Calculated properties

Compound	Case	Functional	Remark	Result
amorphous InGaZnO₄ cooled from the melt at 270 K/ps	O atom (bonded to 1 In, 1 Ga and 2 Zn; 3.70 Å from the defect) at an O vacancy (charge +2; the missing O was bonded to 1 In and 2 Zn; nearest metals Zn at 2.6 Å, Zn at 2.7 Å, In at 3.1 Å, Zn at 3.5 Å and Ga at 3.6 Å)	DFT-r2SCAN	not checked against measurements; a learned potential made the glass; includes a lasting rearrangement of the glass; without the cell's charged background, about 0.2 eV higher per unit of positive charge; with the core hole its sign may differ	O 1s binding energy shift in the initial-state approximation, relative to the O mean in the pristine film 0.10 eV; defect-induced initial-state shift in the O 1s binding energy of the same atom 0.00 eV
OH-terminated amorphous SiO₂ (4.1 OH nm⁻²)	C atom (in a molecule with no bond to the surface; bonded to 3 H and O; one of 3 alike) of intact adsorbed Si(nPr)(OMe)3, 0.69 nm⁻² coverage	r2SCAN+rVV10	one small patch, and a learned potential made the glass; the surface is metastable, as it has a lower form	internuclear distance of the carbon-hydrogen bond 1.09 Å; internuclear distance of the carbon-oxygen bond 1.44 Å; height h above the top non-H atom of the adsorbate-free slab 1.9 Å